Formula & Symmetry & Case & Functional & Remark & Result \\
\hline
rhombohedral Ta3C2 & R-3m & (11-20) slab, 6.2-Å-thick slab & r²SCAN & - & calculated band gap 0.0 eV \\
orthorhombic CrPt5 & Cmmm & (010) slab, 5.8-Å-thick slab & HISS & doubtful: it includes the strain energy of another functional's geometry & surface energy 1.9 J/m2 \\
ZrInAl2 & I-4m2 & (100) surface, 4.0 Å film & HSE06 & doubtful: it includes the strain energy of another functional's geometry & surface energy 1.5 J/m2 \\
monoclinic LaY3Lu4O12 & Pm & - & r²SCAN & doubtful: it includes the strain energy of another functional's geometry & energy of mixing from LaLuO3 and YLuO3 in the Pnma structure 6.631 meV/atom \\
trigonal Mg2Y3Al & P-3m1 & Au on the Mg site, 1 of 12 replaced & r2SCAN+D3(BJ)-ATM & - & substitution energy -1.5 eV \\
tetragonal ScZrSi & P4/nmm & - & MACE-MPA-0 (machine-learned potential) & - & volume 20 Å³/atom \\
tetragonal Sc9ZrAl2 & P4/mmm & Ge on the Al site, 1 of 4 replaced & GGA-PBEsol & - & density of states within about 0.4 eV of the Fermi level 1.305 states/eV per atom \\
NaLa2FeO6 & R-3 & neutral Fe-on-La antisite, 30-atom cell & r²SCAN & - & mean outward shift of the defect site's first shell of neighbours -0.116 Å; largest shift of a host atom 0.538 Å \\